First-principles data

formula & space group & system & functional & remark & result \\
\hline
cubic CoSi$_{2}$ (cobalt disilicide) & Fm$\bar{3}$m, no. 225 & In impurity, chemical potentials bounded by the elemental phases or spontaneous vacancy formation, competing compounds not considered & r2SCAN & not checked against measurements & Q$_{int}$ (equilibrium, Co-rich, from the most stable site) 4.39 eV; Q$_{int}$ (equilibrium, Si-rich, from the most stable site) 3.77 eV \\
ZrSi2 & Cmcm & dissolved Mn, rich limits set by the pure elements or spontaneous vacancies, ignoring other compounds & r2SCAN & not checked against measurements & Q$_{int}$ (equilibrium, Zr-rich, from the most stable site) 3.46 eV; Q$_{int}$ (equilibrium, Si-rich, from the most stable site) 3.46 eV \\
hexagonal TaN (tantalum nitride) & P$\bar{6}$2m, no. 189 & Rh impurity, chemical potentials bounded by the elemental phases or spontaneous vacancy formation, competing compounds not considered & optB86b-vdW on r2SCAN geometries & not checked against measurements; may not be converged with the cell's size; this route is in doubt & Q$_{int}$ (equilibrium, Ta-rich, from the most stable site) 6.16 eV; Q$_{int}$ (equilibrium, N-rich, from the most stable site) 8.84 eV \\
hexagonal MoC (molybdenum monocarbide) & P$\bar{6}$m2, no. 187 & Ga impurity, chemical potentials bounded by the elemental phases or spontaneous vacancy formation, competing compounds not considered & optB86b-vdW on r2SCAN geometries & not checked against measurements & Q$_{int}$ (equilibrium, Mo-rich, from the most stable site) 4.13 eV; Q$_{int}$ (equilibrium, C-rich, from the most stable site) 4.58 eV \\
orthorhombic TiSi$_{2}$ (titanium disilicide) & Fddd, no. 70 & Be impurity, chemical potentials bounded by the elemental phases or spontaneous vacancy formation, competing compounds not considered & optB86b-vdW on r2SCAN geometries & not checked against measurements & Q$_{int}$ (equilibrium, Ti-rich, from the most stable site) 1.96 eV; Q$_{int}$ (equilibrium, Si-rich, from the most stable site) 1.36 eV \\
hexagonal MoP (molybdenum phosphide) & P$\bar{6}$m2, no. 187 & W impurity, chemical potentials bounded by the elemental phases or spontaneous vacancy formation, competing compounds not considered & optB86b-vdW on r2SCAN geometries & not checked against measurements; this route is in doubt & Q$_{int}$ (equilibrium, Mo-rich, from the most stable site) 8.04 eV; Q$_{int}$ (equilibrium, P-rich, from the most stable site) 9.41 eV \\
orthorhombic TiSi (titanium monosilicide) & Pnma, no. 62 & Ru impurity, chemical potentials bounded by the elemental phases or spontaneous vacancy formation, competing compounds not considered & RPBE on r2SCAN geometries & not checked against measurements & Q$_{int}$ (equilibrium, Ti-rich, from the most stable site) 4.40 eV; Q$_{int}$ (equilibrium, Si-rich, from the most stable site) 4.43 eV \\
orthorhombic Mo$_{2}$C (dimolybdenum carbide) & Pbcn, no. 60 & In impurity, chemical potentials bounded by the elemental phases or spontaneous vacancy formation, competing compounds not considered & optB86b-vdW on r2SCAN geometries & not checked against measurements & Q$_{int}$ (equilibrium, Mo-rich, from the most stable site) 5.35 eV; Q$_{int}$ (equilibrium, C-rich, from the most stable site) 5.63 eV \\
hexagonal ZrB$_{2}$ (zirconium diboride) & P6/mmm, no. 191 & Ti impurity, chemical potentials bounded by the elemental phases or spontaneous vacancy formation, competing compounds not considered & PBEsol on r2SCAN geometries & not checked against measurements; may not be converged with the cell's size; this route is in doubt & Q$_{int}$ (equilibrium, Zr-rich, from the most stable site) 11.42 eV; Q$_{int}$ (equilibrium, B-rich, from the most stable site) 14.66 eV \\
orthorhombic IrSi (iridium monosilicide) & Pnma, no. 62 & Be impurity, chemical potentials bounded by the elemental phases or spontaneous vacancy formation, competing compounds not considered & optB86b-vdW on r2SCAN geometries & not checked against measurements & Q$_{int}$ (equilibrium, Ir-rich, from the most stable site) 1.61 eV; Q$_{int}$ (equilibrium, Si-rich, from the most stable site) 1.86 eV \\
HfB2 & P6/mmm & dissolved Mg, rich limits set by the pure elements or spontaneous vacancies, ignoring other compounds & optB86b-vdW on r2SCAN geometries & not checked against measurements; may not be converged with the cell's size; this route is in doubt & Q$_{int}$ (equilibrium, Hf-rich, from the most stable site) 10.87 eV; Q$_{int}$ (equilibrium, B-rich, from the most stable site) 14.00 eV \\
ZrC & Fm-3m & dissolved In, rich limits set by the pure elements or spontaneous vacancies, ignoring other compounds & RPBE on r2SCAN geometries & not checked against measurements & Q$_{int}$ (equilibrium, Zr-rich, from the most stable site) 6.84 eV; Q$_{int}$ (equilibrium, C-rich, from the most stable site) 7.47 eV \\
tetragonal Ta (tantalum) & P4$_{2}$/mnm, no. 136 & Fe impurity & optB86b-vdW on r2SCAN geometries & the same calculation in r2SCAN missed its lab check & equilibrium interstitial diffusion activation energy Q, measured from its lowest-energy site 2.69 eV \\